r²SCAN predicts that Ti3VRu8Ge4 (space group Pm-3m) has a theoretical VBM–CBM gap of 0.00 eV.

HSE predicts that ordered Cs0.8Rb0.2Au (space group #63) has a theoretical VBM–CBM gap of 0.35 eV.

HSE gives Na4CuNi2MnF12 (space group #9) a theoretical VBM–CBM gap of 2.64 eV.

HSE06 with spin-orbit coupling predicts that BiCdTe (space group #166) has a theoretical VBM–CBM gap of 0.00 eV.